{"formula": "Si-N bond breaking by H2O (NH3-assisted, aqueous, Si3N4 cluster model Si(NHSiH3)2(OH)-NHSiH3)", "case": "associative pathway, 3 additional explicit waters, etchant concentration 1 mol/L", "xc": "ωB97M-V/SMD//B3LYP-D4", "remark": "this method missed its lab check", "electronic energy of the third intermediate (an adduct) with respect to the isolated reactants [kJ/mol]": -41.9, "ΔE_elec of TS4 (Si–N cleavage) vs. separated reactants [kJ/mol]": -37.1, "E_elec(PC) rel. to isolated reactants [kJ/mol]": -74.2}
{"formula": "Si–O bond cleavage in SiF3-OSiH3 (a cluster model of SiO2) by HF in aqueous solution", "case": "associative pathway, 3 additional explicit waters, etchant concentration 1 mol/L", "xc": "ωB97M-V/SMD//B3LYP-D4", "remark": "this method missed its lab check", "electronic energy of the third intermediate (an adduct) with respect to the isolated reactants [kJ/mol]": -73.4, "electronic energy of the fourth transition state relative to the separated reactants (Si-O breaks and H transfer) [kJ/mol]": -33.1, "E_elec(PC) rel. to isolated reactants [kJ/mol]": -70.7}
{"formula": "the aqueous oxidation of the Ge-Si bond of Ge(OH)3-SiH3 (a cluster model of SiGe) by HO2⁻", "case": "3 further explicit waters, etchant at 1 mol/L, multistep oxidation", "xc": "ωB97M-V/SMD//B3LYP-D4", "remark": "this method missed its lab check", "electronic energy of the third intermediate relative to the separated reactants (with the bond broken and nothing in its place) [kJ/mol]": -123.1, "electronic energy of the fourth transition state relative to the separated reactants (Si-O breaks and H transfer) [kJ/mol]": -102.2, "electronic energy of the fourth intermediate relative to the separated reactants (with the bond broken and nothing in its place) [kJ/mol]": -144.9, "electronic energy of the fifth transition state relative to the separated reactants (Ge-O forms, O-O breaks and 2 H transfers) [kJ/mol]": -49.5, "E_elec(PC) rel. to isolated reactants [kJ/mol]": -520.8}
{"formula": "attack of HF(aq) that breaks the Si–N bond of Si(NH2)F2-N(SiH3)2 (a cluster representing silicon nitride)", "case": "associative pathway, 3 additional explicit waters, etchant concentration 1 mol/L", "xc": "ωB97M-V/SMD//B3LYP-D4", "remark": "this method missed its lab check", "electronic energy of the third intermediate (an adduct) with respect to the isolated reactants [kJ/mol]": -138.7, "ΔE_elec of TS4 (Si–N cleavage) vs. separated reactants [kJ/mol]": -117.4, "E_elec(PC) rel. to isolated reactants [kJ/mol]": -135.9}